DFT results

Task: estimate the r²SCAN result for interstitial S in the amorphous film of an a-Ti₀.₅₀(Si,Ge)0.50/Si₀.₅Ge₀.₅ contact (site 3, 2 Ti, 2 Ge and 2 Si neighbors, sample 17).
Answer: extra volume due to the impurity atom 2.02 Å^3, residual energy after dopant removal 0.00070 eV and magnitude of the irreversible volume change left after dopant removal 0.17 Å^3

Q: What does r²SCAN give for the In dopant occupying Si site 4 in plane 2 of an amorphous Ti₀.₅₀Si₀.₅₀ contact to Si (1 Ti and 4 Si nearest neighbors, sample 15)?
A: The extra volume due to the impurity atom is 9.73 Å^3, the residual energy after dopant removal is 0.0065 eV and the magnitude of the irreversible volume change left after dopant removal is 0.57 Å^3.

Task: estimate the r²SCAN result for the a-Ti₀.₅₀(Si,Ge)0.50/Si₀.₅Ge₀.₅ junction with Si replaced by P at site 3 of the amorphous layer (neighbors: 7 Ti + 2 Si, sample 2).
Answer: extra volume due to the impurity atom 2.88 Å^3, residual energy after dopant removal 0.0043 eV and magnitude of the irreversible volume change left after dopant removal 1.1 Å^3

Task: estimate the r²SCAN result for the amorphous Ti₀.₅₀(Si,Ge)0.50 contact to Si₀.₅Ge₀.₅ with Ge replaced by C at film site 3 (neighbouring atoms 4 Ti and 3 Si, wide sample 3).
Answer: extra volume due to the impurity atom -22.6 Å^3, residual energy after dopant removal 0.00077 eV and magnitude of the irreversible volume change left after dopant removal 0.32 Å^3

Task: estimate the r²SCAN result for sample 4 of Si₀.₅Ge₀.₅ contacted by amorphous Ti₀.₃₃(Si,Ge)0.67 with the Si atom at site 1 of plane 4 (adjacent to 1 Ge and 3 Si) replaced by Se.
Answer: extra volume due to the impurity atom 9.28 Å^3, residual energy after dopant removal 0.00089 eV and magnitude of the irreversible volume change left after dopant removal 0.16 Å^3

Q: What does r²SCAN give for Sb for Si in the film (site 1, with 2 Ti and 2 Si as neighbours) at a contact of amorphous Ti0.50Si0.50 on Si, wide sample 9?
A: The extra volume due to the impurity atom is 7.52 Å^3, the residual energy after dopant removal is 0.00077 eV and the magnitude of the irreversible volume change left after dopant removal is 0.16 Å^3.

Task: estimate the r²SCAN result for As substituting for Si in plane 3 (site 1, 4 Si neighbors) at the a-Ti₀.₃₃Si₀.₆₇/Si interface, sample 4.
Answer: extra volume due to the impurity atom -0.174 Å^3, residual energy after dopant removal -0.00010 eV and magnitude of the irreversible volume change left after dopant removal 0.15 Å^3

Q: What does r²SCAN give for As_Si at the a-Ti₀.₆₂(Si,Ge)0.38/Si₀.₅Ge₀.₅ contact (sample 2, plane 2, site 3, neighbors: 1 Ti, 2 Ge, 2 Si)?
A: The extra volume due to the impurity atom is 2.38 Å^3, the residual energy after dopant removal is 0.0015 eV and the magnitude of the irreversible volume change left after dopant removal is 0.70 Å^3.